Task: estimate the r2SCAN result for monoclinic NiNbTiSi2 (Cm).
Answer: density 5.90 g/cm³, energy above competing phases 97 meV/atom, cohesive energy 5.73 eV/atom and states at Fermi level 0.44 per eV per atom

Q: What does r2SCAN give for Rb2ZrF6 (P-3m1)?
A: The density is 4.03 g/cm³, the energy above competing phases is -12 meV/atom and the cohesive energy is 5.06 eV/atom.

Task: estimate the r²SCAN+rVV10 result for hexagonal YHSe (P-6m2).
Answer: density 5.67 g/cm³, energy above competing phases -148 meV/atom and cohesive energy 4.82 eV/atom

Task: estimate the r2SCAN result for hexagonal NbInS2 (P-6m2).
Answer: density 5.41 g/cm³, energy above competing phases -25 meV/atom, cohesive energy 4.73 eV/atom and states at Fermi level 0.38 per eV per atom

Q: What does r²SCAN+rVV10 give for cubic AcSBr (F-43m)?
A: The density is 6.04 g/cm³, the energy above competing phases is 113 meV/atom and the cohesive energy is 5.18 eV/atom.

Q: What does PBE give for cubic Cu5Pd (F-43m)?
A: The density is 9.09 g/cm³, the energy above competing phases is 111 meV/atom, the cohesive energy is 3.51 eV/atom and the states at Fermi level is 0.44 per eV per atom.

Q: What does r2SCAN give for WReSiB (Pmmm)?
A: The density is 14.28 g/cm³, the energy above competing phases is 63 meV/atom, the cohesive energy is 6.90 eV/atom and the states at Fermi level is 0.43 per eV per atom.

Q: What does r2SCAN give for rhombohedral TmOF?
A: The density is 9.13 g/cm³ and the energy above competing phases is 10 meV/atom.
Experiment gives TmOF (phase not stated) a density of 8.93 g/cm³.

Q: What does r²SCAN+rVV10 give for rhombohedral InBaGeH (R-3m)?
A: The density is 5.33 g/cm³, the energy above competing phases is 89 meV/atom, the cohesive energy is 3.32 eV/atom and the states at Fermi level is 0.05 per eV per atom.

Task: estimate the r²SCAN+rVV10 result for chalcopyrite CuBS2.
Answer: density 4.13 g/cm³ and energy above competing phases -30 meV/atom

Task: estimate the r²SCAN+rVV10 result for tetragonal ZnPtBa (P4/nmm).
Answer: density 8.96 g/cm³, energy above competing phases 35 meV/atom, cohesive energy 4.01 eV/atom and states at Fermi level 0.29 per eV per atom

Q: What does r2SCAN give for LiSr4B3N6 (Im-3m)?
A: The density is 3.81 g/cm³, the energy above competing phases is -39 meV/atom and the cohesive energy is 5.28 eV/atom.
Experimentally, LiSr4B3N6 (Im-3m) has a density of 3.797 g/cm³ (cubic, X-ray density).

Task: estimate the r2SCAN result for triclinic Ga2Pt4Zr4SbHTe (P1) (spin-unpolarized).
Answer: density 10.07 g/cm³ and cohesive energy 5.42 eV/atom

Task: estimate the r²SCAN+rVV10 result for rhombohedral ordered Mg0.25Cd0.75Cl2 (R-3m).
Answer: density 3.71 g/cm³

Q: What does r²SCAN+rVV10 give for CsSiN2H (Cmce)?
A: The density is 4.14 g/cm³ and the cohesive energy is 4.34 eV/atom.

Task: estimate the r2SCAN result for cubic BeCo2Si (Fm-3m).
Answer: density 6.85 g/cm³, energy above competing phases -53 meV/atom, cohesive energy 4.98 eV/atom and states at Fermi level 0.28 per eV per atom